With r2SCAN+SOC, we obtain for a neutral Nb vacancy (site 2 of 3) in Nb3Mo4 (R3m) (28-atom cell) an electronic density of states near the Fermi level (within about 0.4 eV) of 0.669 states/eV per atom. With PBEsol, we obtain for a molybdenum atom occupying a manganese lattice site (MoMn) in tetragonal dimanganese boride (I4/mcm) (1 in 16) an electronic density of states near the Fermi level (within about 0.4 eV) of 0.951 states/eV per atom, a spin polarization near the Fermi level of -0.25 % and a cell spin magnetic moment of 0.311 μ_B. With HSE06, we obtain for triclinic Hf₃Nb₄C₂N₅ (P1) an electronic density of states near the Fermi level (within about 0.4 eV) of 0.272 states/eV per atom. Calculations on Zn substituting for Ge (9-fold site) in Sr2Au2Ge3 (P21/m) (1 in 12) with HSE06 yield an electronic density of states near the Fermi level (within about 0.4 eV) of 0.271 states/eV per atom. Calculations on a neutral oxygen interstitial (Oᵢ) in trigonal V₆Ge₂P (P31m) (27-atom cell) with MS0 yield an electronic density of states near the Fermi level (within about 0.4 eV) of 0.700 states/eV per atom. Calculations on orthorhombic TaAsSe (Immm) with r2SCAN yield an electronic density of states near the Fermi level (within about 0.4 eV) of 0.446 states/eV per atom. Calculations on a neutral Ni-on-Ge antisite in SrNi2Ge (P63/mmc) (32-atom cell) with BEEF-vdW yield an electronic density of states near the Fermi level (within about 0.4 eV) of 0.656 states/eV per atom. With PBEsol, we obtain for a palladium atom occupying a silver lattice site (PdAg) in trigonal NiAgCu₂In₂ (P3m1) (1 in 6) an electronic density of states near the Fermi level (within about 0.4 eV) of 0.356 states/eV per atom. Calculations on orthorhombic Ba₃SrZn₈Al₂Sn₆ (Fmm2) with r2SCAN+SOC (remark: doubtful) yield an electronic density of states near the Fermi level (within about 0.4 eV) of 0.237 states/eV per atom. Calculations on trigonal ordered Ba₀.₂₅Ca₀.₇₅Al₂ (P3m1) with HSE06 yield an electronic density of states near the Fermi level (within about 0.4 eV) of 0.404 states/eV per atom. Calculations on triclinic Hf₂Zr₆CN₇ (P1̄) with AM05 yield an electronic density of states near the Fermi level (within about 0.4 eV) of 0.302 states/eV per atom. Calculations on a neutral Rh vacancy (4-fold site) in CaRh6As4 (P-6m2) (33-atom cell) with r2SCAN+D3(BJ)-ATM yield an electronic density of states near the Fermi level (within about 0.4 eV) of 0.447 states/eV per atom. With r2SCAN, we obtain for Cr5Ir (P4/mmm) (remark: doubtful) an electronic density of states near the Fermi level (within about 0.4 eV) of 0.656 states/eV per atom, a spin polarization near the Fermi level of 76.25 % and a largest local magnetic moment (spin contribution) of 2.632 μ_B. Calculations on a neutral tin-on-lanthanum antisite defect (SnLa) in tetragonal LaSnSe (P4/nmm) (24-atom cell) with r2SCAN yield an electronic density of states near the Fermi level (within about 0.4 eV) of 0.424 states/eV per atom. With HISS, we obtain for an arsenic atom occupying a selenium lattice site (AsSe) (next to 3 W) in orthorhombic W₃ReSe₄Te₄ (Imm2) (25% As) an electronic density of states near the Fermi level (within about 0.4 eV) of 0.303 states/eV per atom. With PBEsol+SOC, we obtain for tetragonal LaNi₉In₂ (P4/mbm) an electronic density of states near the Fermi level (within about 0.4 eV) of 1.280 states/eV per atom, a largest local magnetic moment (spin contribution) of 0.191 μ_B and a maximum on-site orbital magnetic moment (absolute value) of 0.021 μ_B.